C7H8ClNO (P21/c) / r2SCAN+rVV10 / electron mass (at 4° from the normal to the ab plane) 2.3 m_e / electron mass (along b) 5.5 m_e / electron mass (at 4° from a) 8.6 m_e
C10H10N4O6 (Fdd2) / r2SCAN+rVV10 / electron mass (along c) 2.0 m_e / electron mass (along b) 28 m_e / electron mass (along a) 37 m_e
trigonal K₃H₂Br (P-3m1, trigonal) / r2SCAN+rVV10 / electron mass (in the ab plane) 0.63 m_e / electron mass (along c) 0.43 m_e
monoclinic KScCrBr₆ (C2/c, monoclinic) / r2SCAN+U+rVV10 / electron mass (along b) 12 m_e / electron mass (at 18° from the normal to the bc plane) 24 m_e
rhombohedral KGdTeSe (R3m, rhombohedral) / r2SCAN+rVV10 / electron mass (in the ab plane) 0.59 m_e / electron mass (along c) 0.89 m_e
monoclinic TlBrF₂ (C2/m, monoclinic) / r2SCAN+rVV10 / electron mass (at 3° from [101]) 0.26 m_e / electron mass (along b) 0.41 m_e / electron mass (at 9° from [10−1]) 0.72 m_e
triclinic C₁₀H₂₂PPt (P-1, triclinic) / r2SCAN+rVV10 / electron mass (along [110]) 2.7 m_e / electron mass (at 14° from [1−11]) 19 m_e / electron mass (at 18° from [011]) 46 m_e
orthorhombic NaLiTcO₄ (Cmcm, orthorhombic) / DFT (r2SCAN) / electron mass (along b) 8.3 m_e / electron mass (along a) 12 m_e / electron mass (along c) 33 m_e